Simulation summary

crystal & space group & system & theory & remark & result \\
\hline
Si0.5Ge0.5(100)(2×1) with two H per dimer (one on each atom) & - & etch step (*Ge)(*Si)Si(OH)2 + H2O(g) + H2O(g) → (*Si)Si(OH)3 + *GeH + H2O(g) (H2O breaking the Si-Ge back bond, with a second H2O as the proton's relay; once the site has reacted with 1 H2O), Si centre, initial d(Si–O) = 1.64, 1.65 Å, d(Si–Si) = 2.36 Å, d(Si–Ge) = 2.40 Å, breaking the bond initially 2.40 Å long, 1.22 nm² cell & transition-state theory on HSE06-D3(BJ)//r²SCAN+rVV10 with a ωB97M-V cluster correction & r2SCAN+rVV10 missed its lab check on barriers; one random arrangement of the alloy & log10 of the rate constant in s⁻¹ for reaction from the adsorbed state at 25 °C -9.5; log10 of the rate constant in s⁻¹ for reaction from the adsorbed state at 250 °C -0.6; log10 of the rate constant in s⁻¹ for reaction from the adsorbed state at 600 °C 4.2 \\
Ru(0001) with hcp-site O at one-quarter-monolayer coverage in a (2×2) arrangement & - & band of the antisymmetric Pt-C stretch of CH3 bonded to Pt (one mode per cell) at the reacting site after the step Pt(MeCp)Me3 → Pt(MeCp)Me2* + Me*, computational cell 1.0 nm² in area & PBEsol & not checked against measurements; the product may have lower forms & integrated IR absorption intensity per cell, polarised along the surface normal 0.2 km/mol \\
In-Ga-Zn oxide (amorphous, 5:1:6 metal atomic ratio) & - & Zn atom (bonded to 4 O; 3.50 Å from the defect) at an O vacancy (charge +2; the missing O was bonded to 1 In and 2 Zn; nearest metals In at 2.2 Å, Zn at 2.7 Å, Zn at 2.8 Å, Zn at 2.8 Å and Zn at 3.0 Å) & r²SCAN & not checked against measurements; a learned potential made the glass; includes a lasting rearrangement of the glass; without the cell's charged background, about 0.2 eV higher per unit of positive charge; with the core hole its sign may differ & initial-state chemical shift of the Zn 1s binding energy from its mean in the defect-free film 0.10 eV; initial-state contribution to the Zn 1s binding energy shift, referenced to the same atom with no defect present 0.14 eV \\
pristine monoclinic ZrO2(-111) & - & surface Zr atom (bonded to 6 O, and to O of the adsorbate; 1.2 Å below the adsorbate-free surface's top heavy atom) beside reacted SiMe3(OH) (split into C3H9OSi (on Zr) and H (on O)), at a coverage of 0.75/nm² & HSE06 ΔSCF on r²SCAN+rVV10 geometries & its lab check passed, but had no case like this; other products may be lower; less sure for a transition metal in a compound & Zr 3d5/2 core-level shift with respect to the substrate line -0.24 eV \\
2H-tungsten diselenide & - & point defect Re_{W}, total spin moment of 1 μB in the 0 charge state and 0 μB in the -1 charge state & r²SCAN & one charge would lose its carrier to a band; probably too deep; this method missed its lab check & (0/-1) defect level above the top of the valence band 1.17 eV; (0/-1) defect level below the bottom of the conduction band -0.09 eV \\
extra Au atom in organosilicate glass (SiCOH) with one methyl group to each Si & - & q = +1, EF = Eg/2 above the VBM, average of the lowest-energy sites of all cells & r²SCAN+rVV10 on r²SCAN geometries & not checked against measurements; the glass is a bond-switching model & E_sol (ref. bulk Au) 3.37 eV; E_sol (ref. free Au atom) -0.45 eV \\
the gas-phase dissociative ionization e⁻ + MoCl4(thf)2 → MoCl4(thf)⁺ + THF + 2 e⁻ & - & thf: tetrahydrofuran & PBE0-D3(BJ)//ωB97X-D3(BJ) & not checked against measurements & thermochemical threshold at 0 K 8.66 eV \\
4H-polytype SiC, (000-1) surface with bilayer steps, remaining dangling bonds terminated by H & - & reaction Si2H6(g) → SiH3* + SiH3* (dissociative adsorption; SiH3 goes to the C atom and SiH3 to the Si atom) at an atom of a step's edge and the lower terrace's nearest (bare Si and bare C), slab model with a 2.62 nm² lateral cell & r²SCAN+rVV10 & - & Si-C bond length of the newly formed bond in the product 1.89 angstrom; formed Si-Si bond length in the final state (FS) 2.40 angstrom \\
In-Ga-Zn oxide (amorphous, 2:3:1 metal atomic ratio) & - & O atom (neighbours Ga at 1.83 Å (which has 4 O), Ga at 1.94 Å (5 O), Zn at 2.25 Å (5 O), In at 2.38 Å (6 O); 2.39 Å from the defect) at an O vacancy (charge +2; the missing O was bonded to 2 Ga and 1 Zn; nearest metals Zn at 1.6 Å, Ga at 2.4 Å, Ga at 2.7 Å, Zn at 3.5 Å and Ga at 3.5 Å) & LAK with a full core hole on r²SCAN geometries & such values missed their lab check; a learned potential made the glass & O K-edge NEXAFS onset shift referenced to the same atom without the defect 0.08 eV; O K-edge absorption centroid shift relative to the same atom without the defect -0.36 eV \\
nitrogen-vacancy–sulfur complex near the interface of Al2O3-capped GaN(0001) & - & 1.5 Å deep in GaN, interface 1, Ga-face (0001) GaN/Al2O3 & TASK & one site in one model; shallow levels aren't counted & stable charge state across the GaN band gap 1 e \\
zirconium diboride (ZrB2) & P6/mmm & additional atom of molybdenum, B-site kick-out, with the displaced B kept in the cell & r²SCAN & - & atomic magnetic moment of molybdenum 0 μB; relaxation volume 30.1 Å^3; minimum Mo-B distance 1.98 angstrom; minimum Mo-Zr distance 2.51 angstrom \\
AlN (10-10) surface, bare before adsorption, with 2.2 × 10¹⁴ Cl atoms/cm² adsorbed & - & reaction 1/2 Cl2(g) → Cl(surface), periodic surface cell, 0.93 nm² in area & r²SCAN+rVV10 & not checked against measurements & average reaction energy from zero to this coverage -2.10 eV \\